Computed values

hybrid DFT (HSE06) predicts that V_O+F near the interface of the HfO₂/SiO₂/Si(001) stack (model 2) (depth 0.0 Å in the Si, upper (001) face against SiO₂, interface 1) (remark: one site in one model; a metastable level; this method missed its lab check) has a transition level above valence band of Si (+1/0) of 1.03 eV and a transition level above valence band of Si (0/-1) of 0.61 eV.